Calculated properties

reaction Ir(cod)Cp(g) + 13/2 N2H4(g) → Ir(s) + 13 HCN(g) + 15 H2(g), cod: 1,5-cyclooctadiene; rev-vdW-DF2 (remark: this method missed its lab check, putting depositions too far uphill); electronic reaction energy: 15.08 eV; reaction free energy with each gas at 1 bar (200 °C): -3.08 eV; reaction free energy with each gas at 1 bar (300 °C): -6.00 eV; reaction free energy with each gas at 1 bar (400 °C): -8.96 eV
the reaction Ru(acac)2(CO)2(g) + 4 Al(CH3)2Cl(g) + H2(g) → RuAl2(s) + 2 Al(CH3)Cl2(g) + 2 CH3CCC(CH3)O(g) + 2 CO(g) + 6 CH3(g) + 2 H2O(g), acac: acetylacetonate; r2SCAN+rVV10//rev-vdW-DF2 (remark: this method missed its lab check, putting depositions too far uphill); electronic reaction energy: 14.35 eV; reaction free energy with each gas at 1 bar (200 °C): 7.79 eV; reaction free energy with each gas at 1 bar (300 °C): 6.57 eV; reaction free energy with each gas at 1 bar (400 °C): 5.35 eV
reaction 2 TaCl5(g) + 11 Al(CH3)3(g) → Ta2Al(s) + 10 Al(CH3)2Cl(g) + 13 CH3(g); rev-vdW-DF2 (remark: this method missed its lab check, putting depositions too far uphill); electronic reaction energy: 18.54 eV; reaction free energy with each gas at 1 bar (200 °C): 10.69 eV; reaction free energy with each gas at 1 bar (300 °C): 9.27 eV; reaction free energy with each gas at 1 bar (400 °C): 7.88 eV
the reaction 7/12 TaSi2(s) + SiH3N(CH3)2(g) → 1/4 Si3N4(s) + 17/12 SiC(s) + 7/12 TaC(s) + 9/2 H2(g); rev-vdW-DF2 (remark: not checked against measurements); electronic reaction energy: -1.85 eV; reaction free energy with each gas at 1 bar (200 °C): -4.13 eV; reaction free energy with each gas at 1 bar (300 °C): -4.46 eV; reaction free energy with each gas at 1 bar (400 °C): -4.80 eV
reaction RhF₆(gas) + 3/2 SiH₄(gas) ⟶ Rh(solid) + 3/2 SiF₄(gas) + 3 H₂(gas); optB88-vdW//rev-vdW-DF2 (remark: this method missed its lab check, putting depositions too far uphill); electronic reaction energy: -14.98 eV; reaction free energy with each gas at 1 bar (200 °C): -16.04 eV; reaction free energy with each gas at 1 bar (300 °C): -16.25 eV; reaction free energy with each gas at 1 bar (400 °C): -16.46 eV
reaction Ru(C6H6)(chd)(g) + 5/2 (CH3)3CNH2(g) → Ru(s) + 39/4 C2H4(g) + 5/2 HCN(g), chd: 1,3-cyclohexadiene; optB88-vdW//rev-vdW-DF2 (remark: this method missed its lab check, putting depositions too far uphill); electronic reaction energy: 10.09 eV; reaction free energy with each gas at 1 bar (200 °C): 2.10 eV; reaction free energy with each gas at 1 bar (300 °C): 0.63 eV; reaction free energy with each gas at 1 bar (400 °C): -0.83 eV
reaction Co(iPr-dad)2(g) + SiH3N(CH3)2(g) → CoSi(s) + 2 CH3CH(CH3)NCCHNC(CH3)CH3(g) + CH3NCH2(g) + 4 H2(g), iPr-dad: 1,4-diisopropyl-1,4-diazabutadiene; r2SCAN+rVV10//rev-vdW-DF2 (remark: this method missed its lab check, putting depositions too far uphill); electronic reaction energy: 4.76 eV; reaction free energy with each gas at 1 bar (200 °C): 0.43 eV; reaction free energy with each gas at 1 bar (300 °C): -0.31 eV; reaction free energy with each gas at 1 bar (400 °C): -1.06 eV
reaction Co(Me-amd)2(g) + 2 SiH4(g) → CoSi2(s) + HMe-amd(g) + CH3NCNCH3(g) + 1/2 C2H4(g) + 4 H2(g), HMe-amd: N,N'-dimethylacetamidine, Me-amd: N,N'-dimethylacetamidinate; optB88-vdW//rev-vdW-DF2 (remark: this method missed its lab check, putting depositions too far uphill); electronic reaction energy: -0.98 eV; reaction free energy with each gas at 1 bar (200 °C): -3.10 eV; reaction free energy with each gas at 1 bar (300 °C): -3.50 eV; reaction free energy with each gas at 1 bar (400 °C): -3.91 eV
reaction NbCp(CO)4(g) + 2 SiH3CH3(g) → NbSi2(s) + 5/3 CH3CCH(g) + 4 CO(g) + 7/6 H2(g) + 2 CH4(g); optB88-vdW//rev-vdW-DF2 (remark: this method missed its lab check, putting depositions too far uphill); electronic reaction energy: 3.91 eV; reaction free energy with each gas at 1 bar (200 °C): -0.07 eV; reaction free energy with each gas at 1 bar (300 °C): -0.87 eV; reaction free energy with each gas at 1 bar (400 °C): -1.66 eV
reaction 2 TiSi(s) + SiH2Cl2(g) → 3/2 TiSi2(s) + 1/2 TiCl4(g) + H2(g); RPBE//rev-vdW-DF2 (remark: this method missed its lab check, putting depositions too far uphill); electronic reaction energy: -0.28 eV; reaction free energy with each gas at 1 bar (200 °C): -0.55 eV; reaction free energy with each gas at 1 bar (300 °C): -0.60 eV; reaction free energy with each gas at 1 bar (400 °C): -0.65 eV
the reaction MoO2(acac)2(g) + 4 HCHO(g) → Mo(s) + 2 C2H2(g) + 10 CO(g) + 9 H2(g), acac: acetylacetonate; optB88-vdW//rev-vdW-DF2 (remark: this method missed its lab check, putting depositions too far uphill); electronic reaction energy: 16.49 eV; reaction free energy with each gas at 1 bar (200 °C): 3.47 eV; reaction free energy with each gas at 1 bar (300 °C): 1.24 eV; reaction free energy with each gas at 1 bar (400 °C): -1.01 eV
reaction Ru(Me-amd)2(CO)2(g) + 2 SiH3Cl(g) → RuSi(s) + 2 CH3NCCH2(g) + SiCl2(g) + 2 HCN(g) + 2 CO(g) + 6 H2(g), Me-amd: N,N'-dimethylacetamidinate; rev-vdW-DF2 (remark: this method missed its lab check, putting depositions too far uphill); electronic reaction energy: 8.91 eV; reaction free energy with each gas at 1 bar (200 °C): 1.05 eV; reaction free energy with each gas at 1 bar (300 °C): -0.33 eV; reaction free energy with each gas at 1 bar (400 °C): -1.72 eV
reaction 1/2 [NiCl2]2(g) + 5/2 SiH3N(CH3)2(g) → NiSi2(s) + 1/2 SiCl4(g) + 5/2 HN(CH3)2(g) + 5/2 H2(g); optB88-vdW//rev-vdW-DF2 (remark: this method missed its lab check, putting depositions too far uphill); electronic reaction energy: -2.74 eV; reaction free energy with each gas at 1 bar (200 °C): -3.70 eV; reaction free energy with each gas at 1 bar (300 °C): -3.92 eV; reaction free energy with each gas at 1 bar (400 °C): -4.13 eV
reaction 2 Ru(dmbd)(CO)3(g) + 3 SiH2I2(g) → Ru2Si3(s) + 6 C2H2(g) + 6 CO(g) + 7 H2(g) + 3 I2(g), dmbd: 2,3-dimethylbutadiene; RPBE//rev-vdW-DF2 (remark: this method missed its lab check, putting depositions too far uphill); electronic reaction energy: 20.05 eV; reaction free energy with each gas at 1 bar (200 °C): 7.11 eV; reaction free energy with each gas at 1 bar (300 °C): 4.80 eV; reaction free energy with each gas at 1 bar (400 °C): 2.49 eV
reaction 40/13 Al3Ta(s) + TaCp(CO)4(g) → 4/3 Al2O3(s) + 1.641 Al4C3(s) + 53/13 TaC(s) + 5/2 H2(g); RPBE//rev-vdW-DF2 (remark: this method missed its lab check, putting depositions too far uphill); electronic reaction energy: -13.21 eV; reaction free energy with each gas at 1 bar (200 °C): -13.59 eV; reaction free energy with each gas at 1 bar (300 °C): -13.51 eV; reaction free energy with each gas at 1 bar (400 °C): -13.45 eV
reaction TaCp(CO)4(g) + 3/2 [AlCl3]2(g) + 5 H2(g) → Al3Ta(s) + CpH(g) + 4 CO(g) + 9 HCl(g); RPBE//rev-vdW-DF2 (remark: this method missed its lab check, putting depositions too far uphill); electronic reaction energy: 12.17 eV; reaction free energy with each gas at 1 bar (200 °C): 7.38 eV; reaction free energy with each gas at 1 bar (300 °C): 6.43 eV; reaction free energy with each gas at 1 bar (400 °C): 5.49 eV
reaction 3 AlH3(N(CH3)3)(g) + 1/2 [Cu(Me-amd)]2(g) → CuAl2(s) + AlH2(Me-amd)(g) + 3 N(CH3)3(g) + 7/2 H2(g), Me-amd: N,N'-dimethylacetamidinate; RPBE//rev-vdW-DF2 (remark: this method missed its lab check, putting depositions too far uphill); electronic reaction energy: -2.11 eV; reaction free energy with each gas at 1 bar (200 °C): -4.79 eV; reaction free energy with each gas at 1 bar (300 °C): -5.31 eV; reaction free energy with each gas at 1 bar (400 °C): -5.83 eV
reaction 3/2 [RhCl(CO)2]2(g) + 11/4 Si2H6(g) → Rh3Si4(s) + 3/2 SiCl2(g) + 6 CO(g) + 33/4 H2(g); rev-vdW-DF2 (remark: this method missed its lab check, putting depositions too far uphill); electronic reaction energy: -1.46 eV; reaction free energy with each gas at 1 bar (200 °C): -8.81 eV; reaction free energy with each gas at 1 bar (300 °C): -10.18 eV; reaction free energy with each gas at 1 bar (400 °C): -11.55 eV
the reaction Rh(acac)3(g) + AlCl3(g) + 12 H2(g) → RhAl(s) + 15/2 C2H4(g) + 3 HCl(g) + 6 H2O(g), acac: acetylacetonate; optB88-vdW//rev-vdW-DF2 (remark: this method missed its lab check, putting depositions too far uphill); electronic reaction energy: 2.37 eV; reaction free energy with each gas at 1 bar (200 °C): 0.24 eV; reaction free energy with each gas at 1 bar (300 °C): -0.46 eV; reaction free energy with each gas at 1 bar (400 °C): -1.11 eV
the reaction Ta(CH3)3Cl2(g) + 6 SiH3Cl(g) → TaSi2(s) + 3 SiH2Cl2(g) + SiCl2(g) + 9/2 H2(g) + 3 CH4(g); RPBE//rev-vdW-DF2 (remark: this method missed its lab check, putting depositions too far uphill); electronic reaction energy: -2.67 eV; reaction free energy with each gas at 1 bar (200 °C): -4.77 eV; reaction free energy with each gas at 1 bar (300 °C): -5.20 eV; reaction free energy with each gas at 1 bar (400 °C): -5.64 eV
reaction 5 IrSi(s) + Ir(acac)3(g) → 2 Ir3Si(s) + 3 SiO2(s) + 39/4 C(s) + 21/4 CH4(g), acac: acetylacetonate; optB88-vdW//rev-vdW-DF2 (remark: this method missed its lab check, putting depositions too far uphill); electronic reaction energy: -16.14 eV; reaction free energy with each gas at 1 bar (200 °C): -18.26 eV; reaction free energy with each gas at 1 bar (300 °C): -18.63 eV; reaction free energy with each gas at 1 bar (400 °C): -18.98 eV
reaction 5 AlH3(N(CH3)3)(g) + TiF4(g) → Al3Ti(s) + 2 AlHF2(g) + 5 N(CH3)3(g) + 13/2 H2(g); rev-vdW-DF2 (remark: this method missed its lab check, putting depositions too far uphill); electronic reaction energy: -0.23 eV; reaction free energy with each gas at 1 bar (200 °C): -4.96 eV; reaction free energy with each gas at 1 bar (300 °C): -5.87 eV; reaction free energy with each gas at 1 bar (400 °C): -6.79 eV
IrAl(s) growth from the gas-phase reactants IrCl(CO)₃ + 2 Al(CH₃)₃ with Al(CH₃)₂Cl, 3 CO and 4 CH₃ as gaseous by-products; optB88-vdW//rev-vdW-DF2 (remark: this method missed its lab check, putting depositions too far uphill); electronic reaction energy: 6.00 eV; reaction free energy with each gas at 1 bar (200 °C): 2.35 eV; reaction free energy with each gas at 1 bar (300 °C): 1.69 eV; reaction free energy with each gas at 1 bar (400 °C): 1.04 eV
the reaction [RhCl(CO)2]2(g) + SiHCl3(g) + 2 H2(g) → Rh2Si(s) + 4 CO(g) + 5 HCl(g); r2SCAN+rVV10//rev-vdW-DF2 (remark: this method missed its lab check, putting depositions too far uphill); electronic reaction energy: 3.60 eV; reaction free energy with each gas at 1 bar (200 °C): -0.02 eV; reaction free energy with each gas at 1 bar (300 °C): -0.72 eV; reaction free energy with each gas at 1 bar (400 °C): -1.41 eV
reaction 3 Mo(PF3)6(g) + 1/2 Si2H6(g) → Mo3Si(s) + 18 PF3(g) + 3/2 H2(g); RPBE//rev-vdW-DF2 (remark: this method missed its lab check, putting depositions too far uphill); electronic reaction energy: 4.23 eV; reaction free energy with each gas at 1 bar (200 °C): -9.44 eV; reaction free energy with each gas at 1 bar (300 °C): -12.00 eV; reaction free energy with each gas at 1 bar (400 °C): -14.52 eV
reaction Co(CH2CHCH2)(CO)3(g) + 2 Al(CH3)2Cl(g) → CoAl(s) + Al(CH3)Cl2(g) + CH3CHCH2(g) + 3/2 C2H4(g) + 3 CO(g) + H2(g); r2SCAN+rVV10//rev-vdW-DF2 (remark: this method missed its lab check, putting depositions too far uphill); electronic reaction energy: 2.81 eV; reaction free energy with each gas at 1 bar (200 °C): -0.17 eV; reaction free energy with each gas at 1 bar (300 °C): -0.72 eV; reaction free energy with each gas at 1 bar (400 °C): -1.26 eV